compound	symmetry	case	theory	remark	result
interstitial H near the interface of SiO2 on the polar faces of Al0.25Ga0.75N	-	amorphous SiO2 on Al0.25Ga0.75N(0001) (metal polarity), interface 1, 1.0 Å into the SiO2, with 1 O bond(s) at charge +1 and 1 Ga bond(s) at charge -1	DFT-HSE06	one site in one model; this method missed its lab check; includes rebonding	mass-weighted structural difference between the equilibrium geometries in charge states +1 and -1 11.4 amu^½ Å
interstitial H near the interface of SiO2 on the polar faces of 4H-SiC (model 3)	-	2.0 Å into the amorphous SiO2 from interface 2, the C face, (000-1), of 4H-SiC against SiO2, bonded to 1 C at charge +1, bonded to 1 C at charge -1	DFT-HSE06	one site in one model; a metastable level; includes a wider rearrangement of the stack; its rebonding leaves an atom further out short of a bond; the H stays a proton, with its electrons on the stack's own atoms; its depth differs with its charge; this method missed its lab check; includes rebonding	mass-weighted structural difference between the equilibrium geometries in charge states +1 and 0 14.0 amu^½ Å
zinc-blende GaAs	F-43m	S on As's site next to a vacancy of Ga, net spin 1 μB at charge -1 and 0 μB at charge -2	HISS	-	generalised configuration coordinate offset ΔQ between the -1 and -2 charge states 4.01 amu^½ Å; maximum ionic displacement between the -1 and -2 charge states 0.32 angstrom
interstitial O near the interface of SiO2 on the polar faces of GaN	-	0.8 Å into the amorphous SiO2 from interface 1, the Ga face, (0001), of GaN against SiO2, bonded to 2 Ga + 1 Si at charge +1, bonded to 1 Ga + 1 Si at charge -2	DFT-HSE06	one site in one model; a metastable level; the defect moves or rebonds away from this site; this method missed its lab check; includes rebonding	mass-weighted structural difference between the equilibrium geometries in charge states 0 and -1 11.0 amu^½ Å
diamond cubic Si	-	As_Si-Cl_i associate, total magnetization (μB): 0 for q = +2, 1 for q = +1	DFT-HSE06	one charge is never the lowest (negative U); the pair isn't bound at some charges	generalised configuration coordinate offset ΔQ between the +2 and +1 charge states 2.00 amu^½ Å; maximum ionic displacement between the +2 and +1 charge states 0.29 angstrom
MgO	Fm-3m	Pt on Mg's site, net spin 0 μB at charge +2 and 1 μB at charge +1	DFT-r2SCAN	-	generalised configuration coordinate offset ΔQ between the +2 and +1 charge states 1.60 amu^½ Å; maximum ionic displacement between the +2 and +1 charge states 0.23 angstrom
rutile O2Ti	-	Hg_Ti defect, net magnetization 0 μB (q = 0), 1 μB (q = -1), metastable geometry for q = 0	DFT-r2SCAN	one charge is never the lowest (negative U); depends on the cell's size	generalised configuration coordinate offset ΔQ between the 0 and -1 charge states 1.42 amu^½ Å; maximum ionic displacement between the 0 and -1 charge states 0.13 angstrom
sapphire (Al2O3)	-	V_O-V_O associate, total magnetization (μB): 1 for q = -1, 0 for q = -2	DFT-HSE06	-	generalised configuration coordinate offset ΔQ between the -1 and -2 charge states 1.98 amu^½ Å; maximum ionic displacement between the -1 and -2 charge states 0.23 angstrom
beta-Ga2O3	-	C_O-V_O associate, O sites: CN = 3 to Ga, d_avg = 1.91 Å, and CN = 4 to Ga, d_avg = 2.01 Å, M = 1 μB (q = -1), 0 μB (q = -2), metastable at q = -2	DFT-r2SCAN	one charge is never the lowest (negative U)	generalised configuration coordinate offset ΔQ between the -1 and -2 charge states 2.98 amu^½ Å; maximum ionic displacement between the -1 and -2 charge states 0.29 angstrom
monoclinic HfO2	-	Sn_Hf-Ta_Hf associate, net magnetization 0 μB (q = -1), 1 μB (q = -2), metastable geometry for q = -1	DD-r²SCAN	-	generalised configuration coordinate offset ΔQ between the -1 and -2 charge states 1.72 amu^½ Å; maximum ionic displacement between the -1 and -2 charge states 0.12 angstrom
α-quartz SiO2	P3221	C on O's site next to a vacancy of O, net spin 1 μB at charge -1 and 0 μB at charge -2	DFT-HSE06	-	generalised configuration coordinate offset ΔQ between the -1 and -2 charge states 2.18 amu^½ Å; maximum ionic displacement between the -1 and -2 charge states 0.30 angstrom
HfZrO4	Pc	Ge on Hf's site, net spin 1 μB at charge -1 and 0 μB at charge -2	DFT-HSE06	one charge is never the lowest (negative U)	generalised configuration coordinate offset ΔQ between the -1 and -2 charge states 2.17 amu^½ Å; maximum ionic displacement between the -1 and -2 charge states 0.17 angstrom
wurtzite AlN	-	Au_Al defect, total magnetization (μB): 1 for q = -1, 0 for q = -2	HISS	-	generalised configuration coordinate offset ΔQ between the -1 and -2 charge states 2.88 amu^½ Å; maximum ionic displacement between the -1 and -2 charge states 0.24 angstrom
near-interfacial O_i defect in an a-HfO2/a-InGaZn4O7 stack	-	depth 0.3 Å in amorphous HfO2 measured from interface 2, 1 O bonds in the +2 charge state, 1 Hf + 1 In + 1 Zn bonds in the -2 charge state	DFT-HSE06	one site in one model; a metastable level; includes a wider rearrangement of the stack; the defect moves or rebonds away from this site; not converged with the cell's size; this method missed its lab check; includes rebonding	mass-weighted structural difference between the equilibrium geometries in charge states 0 and -1 6.5 amu^½ Å
rutile SnO2	P42/mnm	vacancy of Sn, net spin 1 μB at charge -3 and 0 μB at charge -4	DD-r²SCAN	an unsure charge correction	generalised configuration coordinate offset ΔQ between the -3 and -4 charge states 3.01 amu^½ Å; maximum ionic displacement between the -3 and -4 charge states 0.20 angstrom
interstitial H near the orthorhombic Hf0.5Zr0.5O2(100)/amorphous Al2O3 interface	-	o-Hf0.5Zr0.5O2, d = 6.4 Å from interface 1, coordinated by 1 O for q = +1 and by 1 Hf + 2 Zr for q = -1	DFT-HSE06	one site in one model; this method missed its lab check; includes rebonding	mass-weighted structural difference between the equilibrium geometries in charge states +1 and -1 6.4 amu^½ Å
3C-CSi	-	C_i defect, total magnetization (μB): 0 for q = +2, 1 for q = +1	DFT-r2SCAN	-	generalised configuration coordinate offset ΔQ between the +2 and +1 charge states 1.03 amu^½ Å; maximum ionic displacement between the +2 and +1 charge states 0.07 angstrom
β-N4Si3	-	V_N-H_i associate, N site type: 3 × Si at mean 1.73 Å, spin polarization 1 μB at q = +1 and 0 μB at q = 0, metastable minimum used for q = 0	DFT-HSE06	one charge is never the lowest (negative U)	generalised configuration coordinate offset ΔQ between the +1 and 0 charge states 2.63 amu^½ Å; maximum ionic displacement between the +1 and 0 charge states 0.28 angstrom
α-BeO	-	B_Be defect, total magnetization (μB): 0 for q = -1, 1 for q = -2	DFT-HSE06	it has rearranged away from the named sites; one charge is never the lowest (negative U)	generalised configuration coordinate offset ΔQ between the -1 and -2 charge states 3.93 amu^½ Å; maximum ionic displacement between the -1 and -2 charge states 0.60 angstrom
hexagonal La2O3	P-3m1	Fe_La defect, total magnetization (μB): 5 for q = 0, 4 for q = -1	DD-r²SCAN	-	generalised configuration coordinate offset ΔQ between the 0 and -1 charge states 5.09 amu^½ Å; maximum ionic displacement between the 0 and -1 charge states 0.78 angstrom
C	Fd-3m	interstitial N, net spin 0 μB at charge +1 and 1 μB at charge 0	DFT-HSE06	-	generalised configuration coordinate offset ΔQ between the +1 and 0 charge states 0.45 amu^½ Å; maximum ionic displacement between the +1 and 0 charge states 0.04 angstrom
wurtzite GaN	P63mc	Fe on Ga's site next to interstitial N, net spin 4 μB at charge 0 and 3 μB at charge -1	DD-r²SCAN	-	generalised configuration coordinate offset ΔQ between the 0 and -1 charge states 1.47 amu^½ Å; maximum ionic displacement between the 0 and -1 charge states 0.10 angstrom
substitutional As on the Al site near the interface of Al2O3 on cation-terminated In0.5Ga0.5As(001)	-	1.5 Å into the amorphous Al2O3 from interface 1, the upper cation-terminated (001) face of In0.5Ga0.5As against Al2O3, at a site bonded to 4 O	DFT-HSE06	one site in one model; one charge is only metastable; includes a wider rearrangement of the stack; not converged with the cell's size; this method missed its lab check; includes rebonding	mass-weighted structural difference between the equilibrium geometries in charge states 0 and -2 9.3 amu^½ Å
monoclinic ZrO2	P21/c	Au on Zr's site, net spin 0 μB at charge +1 and 1 μB at charge 0	DFT-r2SCAN	one charge is never the lowest (negative U)	generalised configuration coordinate offset ΔQ between the +1 and 0 charge states 3.75 amu^½ Å; maximum ionic displacement between the +1 and 0 charge states 0.65 angstrom